Simulation summary

Crystal; System; Theory; Remark; Post-modification mean Bader charge of surface O bound to 1 added H [e]; ⟨d(O–Al)⟩ of the intact back bonds after modification for surface O bonded to 1 of the added H atoms [Å]
fluorinated α-Al2O3(0001), with 15.3 bridging F per nm², after adsorbing 5.8 HF per nm²; 1.37 nm² cell; r2SCAN+rVV10; a rebuilt layer, which a real surface needn't reach; -1.52; 1.919